Calculated properties

| formula | symmetry | method | remark | energy of mixing from GeGaBiSe and GeGaBiS in the P3m1 structure [meV/atom] |
|---|---|---|---|---|
| Ge4Ga4Bi4SeS3 | P3m1 | HSE06+D3 | - | -0.762 |
| monoclinic Ge2Ga2Bi2SeS | Pm | vdW-DF-cx | doubtful: it includes the strain energy of another functional's geometry | -1.003 |